First-principles data

ordered Sn₀.₆Si₀.₄ in No. 44, -1% uniaxial strain along [010]; rMS-RPBEl; DOS near E_F (about ±0.2 eV) 0.037 states/eV per atom
Ca₂AlCoO₅ in No. 1; HSEsol (remark: not the ground state); theoretical band gap 2.46 eV
SrCa3O4 in Pm-3m, +2% biaxial strain in the (001) plane; HSE06; theoretical smallest direct gap 4.872 eV
ZrRu2Si in Fm-3m, -1% uniaxial strain along [001]; GW (G0W0 from r²SCAN); theoretical smallest direct gap 0.838 eV
VNi in P21/m; r²SCAN; minimum distance from V to its nearest neighbors 2.441 Å; longest V–neighbour distance in the first coordination sphere 2.768 Å
CsSbTe₂ in No. 166; PBEsol; formation enthalpy -0.52 eV atom⁻¹
In2PdNi in P4/mmm; SCAN+rVV10; DOS near E_F (about ±0.2 eV) 0.375 states/eV per atom; average electron speed at the Fermi level 8.394 10⁵ m/s
Ni₃PdSi₈ in No. 221; HSE06 (remark: doubtful: it includes the strain energy of another functional's geometry); formation enthalpy -0.30 eV atom⁻¹
In4NPAs2 in R3m; r²SCAN; lattice parameter a 4.090 Å; cell parameter along the c axis 40.38 Å; mass density 5.571 g cm⁻³; avg. NN distance r_NN 2.441 Å; minimum distance from P to its nearest neighbors 2.524 Å; longest P–neighbour distance in the first coordination sphere 2.562 Å
NiWF6 in R-3; PET-OMat-S (machine-learned potential); bulk modulus 24 GPa
monoclinic HfMo₂O₈ in No. 15; HISS (remark: without LO-TO splitting); top zone-centre optical mode 1110 1/cm
Li₂Cd₂BrCl₅ in No. 1; PBEsol (remark: without LO-TO splitting); top zone-centre optical mode 284 1/cm